DFT results

AgLi2IrH6 in P-3m1, +1% biaxial strain in the (0001) plane by HSE → cell length a 4.829 Å, lattice constant c 5.440 Å, mass per unit volume 4.836 g/cc, average nearest-neighbour interatomic distance 1.796 Å, shortest Li–neighbor distance in the first coordination shell 2.018 Å, longest Li–neighbour distance in the first coordination sphere 2.018 Å
CH3Cl in Cmc2_1, at 4.5 GPa by HSE06+D3 → cell length a 5.793 Å, unit cell dimension b 4.642 Å, lattice constant c 6.968 Å, mass per unit volume 1.790 g/cc, average nearest-neighbour interatomic distance 1.219 Å, shortest C–neighbor distance in the first coordination shell 1.082 Å